Crystal & Case & Method & Remark & Loss of lattice thermal conductivity (LTC) at room temperature [%] & Excess thermal resistivity at room temperature [m K/kW] \\
\hline
4H-carborundum & F-on-C substitution, 4H polytype, hexagonal (h) C site, neutral, 1 unpaired electron, F relaxed off the site, 1e20 defects/cm³, averaged over directions & PBEsol (partly with r2SCAN force constants) + T-matrix and Boltzmann transport & the same calculation in r2SCAN missed its lab check; leaves out scattering by the defect's spin or reorientation; may not be converged in the phonon mesh; from a small supercell, whose images affect the defect strongly; rough, as an atom is too loosely held to be harmonic & 70 & 5.4 \\